First-principles data

mBEEF predicts that a neutral vacancy on the tantalum sublattice in ZnTa2N4 in Fd-3m (28-atom cell) (remark: doubtful: the moment doesn't fit the electron count, so bands are partly filled on this k-mesh) has a net spin moment of the cell of 3.468 μB and a largest spin moment on one atom of 0.487 μB.